First-principles data

optB88-vdW//r2SCAN+rVV10 predicts that the reaction ZrCp(NMe2)3 → C11H22N3Zr* + H* (by C-H scission, with the H going to the surface's N; ZrCp(NMe2)3 = (cyclopentadienyl)tris(dimethylamido)zirconium) on bare TiN(100) (1.16 nm² cell) (remark: r2SCAN+rVV10 missed its lab check on barriers; crowded by its periodic images) has an E_a from the adsorbed state of 1.36 eV and an apparent activation energy relative to the separated reactants of -0.89 eV.

r2SCAN+rVV10 gives the reaction RuO4 → RuO3* + O* at a full inhibitor layer of isopropanol (bound by iPrOH → C3H7O* + ½ H2; 3.4 per nm²) on clean copper (111) surface (lateral cell area: 1.48 nm²) (remark: the inhibitors move aside, over an unknown barrier) a r‡(Ru–O) for the reacting atoms of 2.47 Å, a r‡(Ru–Cu) for the reacting atoms of 2.86 Å and a r‡(O–Cu) for the reacting atoms of 1.95 Å.

transition-state theory on optB88-vdW//r2SCAN+rVV10 predicts that the reaction WOCl4 → WOCl4* (between the inhibitors) at a full inhibitor layer of butanethiol (bound by BuSH → C4H9S* + ½ H2; 6.1 per nm²), less one molecule per cell, on clean tungsten (110) surface (supercell area 1.48 nm², p_gas = 10 Pa) (remark: not checked against measurements; a lower path may exist; from a constrained structure, not a true saddle; its electronic state is in doubt; the adsorbed precursor is ionized, so this holds only at about one per cell; the inhibitors move aside, over an unknown barrier; the reference layer relaxed to a lower form; the top may be a constrained point on the way into the layer; with estimated vibrations) has a log10 of the site-normalized net reaction rate in s⁻¹ at 250 °C, with competing channels neglected of 4.1, a log10 of the site-normalized net reaction rate in s⁻¹ at 400 °C, with competing channels neglected of 3.4 and a log10 of the site-normalized net reaction rate in s⁻¹ at 550 °C, with competing channels neglected of 0.5.

r2SCAN+rVV10 gives bis(ethylcyclopentadienyl)ruthenium adsorbed on a full inhibitor layer of phenol (bound by phenol → C6H5O* + ½ H2; 2.5 per nm²) on clean ruthenium (0001) surface (lateral cell area: 1.57 nm²) (remark: not checked against measurements) a molecular E_ads, negative for exothermic adsorption of -0.96 eV.

transition-state theory on rev-vdW-DF2//r2SCAN+rVV10 predicts that the reaction HfCl4 → HfCl3* + Cl* (opening one of the surface's Si-O bonds) on dried a-SiO2 substrate with strained Si exposed at the surface and free OH at 1.4 groups/nm² (supercell area 1.45 nm², p_gas = 10 Pa) (remark: this method missed its lab check on sticking probabilities; a higher saddle may lie on the way; one patch of a glass that a learned potential made; the slab has a lower form) has a log10 of the site-normalized net reaction rate in s⁻¹ at 150 °C, with competing channels neglected of 4.1, a log10 of the site-normalized net reaction rate in s⁻¹ at 250 °C, with competing channels neglected of 4.0, a log10 of the site-normalized net reaction rate in s⁻¹ at 350 °C, with competing channels neglected of 3.6 and a log10 of the site-normalized net reaction rate in s⁻¹ at 450 °C, with competing channels neglected of 3.2.

transition-state theory on r2SCAN+rVV10 predicts that diethylzinc adsorbed on a full inhibitor layer of (dimethylamino)trimethylsilane (bound by SiMe3(NMe2) + H* → SiC3H9* + C2H7N; 2.5 per nm²), less one molecule per cell, on amorphous HfO2 surface with an OH density of 6.7 nm⁻² (supercell area 1.19 nm², p_gas = 10 Pa) (remark: not checked against measurements; one patch of a glass that a learned potential made; with estimated vibrations) has a lg θ_eq for molecular adsorption at 250 °C, with no reactions considered of -4.3.